First-principles data

| Formula | Space group | Theory | Single-crystal elastic constant C11 [GPa] | Single-crystal elastic constant C12 [GPa] | Single-crystal elastic constant C13 [GPa] | Single-crystal elastic constant C33 [GPa] | Single-crystal elastic constant C44 [GPa] |
|---|---|---|---|---|---|---|---|
| Sr2ZrSnS6 | P-3m1, no. 164 | MACE-MPA-0 (machine-learned potential) | 47.52 | 48.81 | 9.46 | 89.77 | -50.96 |